compound, space group, theory, volume [Å³/atom]
YZrPSe, "R3m, no. 160", DFT-LDA, 20.3